Calculations on Ni3Cu13 (Im-3m, #229) with r2SCAN yield a heat of formation of 0.02 eV per atom.
With r2SCAN, we obtain for CaIr2Si2 (I4/mmm, #139) (NM calculation) a computed energy gap of 0.00 eV.
Calculations on cubic caesium perchlorate with diffusion Monte Carlo on cohesion (with LDA's fixed nodes) yield an E_coh (DMC) of 2.82 eV per atom.
Calculations on TiGaGe (Cmcm, #63) with r2SCAN yield a rigidity modulus of 78 GPa and a modulus of elasticity in tension of 192 GPa.
Calculations on CuMg2InSe4 (I-42m, #121) with HSE06 yield a computed Eg^dir of 1.90 eV.
With PBEsol, we obtain for Th3B2C3 (P2/m, #10) an average volume per atom of 15.4 A^3/atom.
With r²SCAN+rVV10, we obtain for HgCo2S4 (Fd-3m) a total magnetic moment per atom of 0.00 μB/atom.
Calculations on a Cr5Ga(100) slab (Cmmm, #65) with r2SCAN yield an electron work function of 4.65 eV.